We ran DFT-r2SCAN on the (001) Mn31ReN32 surface (space group Pm-3m) (slab: large) and found that its meta-GGA (r2SCAN) adsorption energy for *H is -0.34 eV, its meta-GGA (r2SCAN) adsorption energy for *S is 0.34 eV and its r²SCAN adsorption energy difference ΔE_H* − ΔE_S* is -0.69 eV.